{"formula": "ZnSb2 (zinc antimonide)", "sg": "P2_1/c", "case": "(100) slab, film thickness 9.8 Å", "xc": "MS-PBEl", "IP [eV]": 4.35}
{"formula": "Pb2SnSTe2", "sg": "P-3m1", "case": "(11-20) surface, 8.8 Å film", "xc": "HSEsol", "IP [eV]": 4.79}
{"formula": "LaOH(110) surface", "sg": "F-43m", "case": "film thickness 7.9 Å", "xc": "r2SCAN", "IP [eV]": 4.59}
{"formula": "AgTlS", "sg": "Pnma", "case": "(010) surface, 4.3 Å film", "xc": "LDA", "IP [eV]": 4.57}
{"formula": "NaCrSe2 (sodium chromium selenide)", "sg": "R3m", "case": "(11-20) slab, film thickness 7.4 Å", "xc": "rMS-RPBEl", "IP [eV]": 4.30}
{"formula": "CsO3 (cesium oxide)", "sg": "P2_1/c", "case": "(001) slab, film thickness 7.7 Å", "xc": "rVV10", "remark": "doubtful: the cells may differ in a second way, such as a distortion that only some of them made, so their differences needn't come from the stated change", "IP [eV]": 4.11}
{"formula": "ordered Hg0.2Zn0.8S0.2Te0.8(11-20) surface", "sg": "R3m", "case": "film thickness 4.3 Å", "xc": "r2SCAN", "IP [eV]": 5.69}
{"formula": "BaZnTiSe4 (barium zinc titanium selenide)", "sg": "P4/nbm", "case": "(100) slab, film thickness 12.2 Å", "xc": "HSE06", "IP [eV]": 6.37}
{"formula": "Pb2SnS3 (lead tin sulfide)", "sg": "Imm2", "case": "(100) slab, film thickness 8.3 Å", "xc": "PBEsol", "IP [eV]": 4.58}
{"formula": "La2CrO6 (lanthanum chromium oxide)", "sg": "C2/c", "case": "(001) slab, film thickness 4.0 Å", "xc": "HSE06", "IP [eV]": 6.31}
{"formula": "CsCu5Se3 (cesium copper selenide)", "sg": "Pmma", "case": "(100) slab, film thickness 9.9 Å", "xc": "HSE06", "IP [eV]": 4.63}
{"formula": "PtSnMoS6 (platinum tin molybdenum sulfide)", "sg": "P312", "case": "two-dimensional (2D) nanosheet, thickness of 2 layers", "xc": "r2SCAN", "remark": "doubtful: the cells may differ in a second way, such as a distortion that only some of them made, so their differences needn't come from the stated change", "IP [eV]": 5.84}